Calculated properties

r2SCAN+rVV10 predicts that the reaction N-H* + Ti(NMe2)4 → N-Ti(NMe2)3* + HNMe2 (Ti(NMe2)4 = tetrakis(dimethylamido)titanium) on a-Si3N4 slab terminated by NH2 (4.3 nm⁻²) and NH (4.3 nm⁻²) (1.16 nm² of surface per supercell) (remark: one patch of a glass that a learned potential made; the slab has a lower form) has a Bader charge on the reacting H atom in the transition state of 0.48 e and a Bader charge on the reacting Ti atom in the transition state of 2.08 e.